First-principles data

Calculations on Al₂Au₆Zr (P3̄m1) with r²SCAN yield a nearest-neighbour bond length d(Au–Al) of 2.54 angstrom and a nearest-neighbour bond length d(Zr–Au) of 2.92 angstrom.